rev-vdW-DF2 run on surface reaction CH2CCHC* + O* ⟶ CHCCHC* + OH* on the Ru(0001) slab (remark: this method missed its lab check) finished: activation barrier from the separately adsorbed reactants = 1.54 eV
RPBE//rev-vdW-DF2 run on the reaction CHCHC(O)CHCHC* + O* → CCHCHC(O)CHC* + OH* on Mo(110) finished: activation barrier from the separately adsorbed reactants = 1.63 eV
optB88-vdW//rev-vdW-DF2 run on reaction Rh(MeCp)* + O* → Rh(cyclo[C(CH2)CHCHCHCH])* + OH* on Rh(111) (remark: the same calculation in rev-vdW-DF2 missed its lab check; the barrier may be too low, as DFT didn't follow the whole path) finished: activation barrier from the separately adsorbed reactants = 1.09 eV
optB88-vdW//rev-vdW-DF2 run on surface reaction CH3NC(CH3)O* + O* ⟶ CH3C(O)NCH2* + OH* on the Ir(111) slab (remark: the same calculation in rev-vdW-DF2 missed its lab check) finished: activation barrier from the separately adsorbed reactants = 1.62 eV